Calculated properties

Sc3Ir2PdAl3 in P-62m / r2SCAN / real part of the dielectric constant at a wavelength of 633 nm: -0.28 / ε2 at 633 nm: 20
Ba4IrAuI2 in P2/m / r2SCAN+rVV10 / real part of the dielectric constant at a wavelength of 633 nm: 5.0 / ε2 at 633 nm: 3.7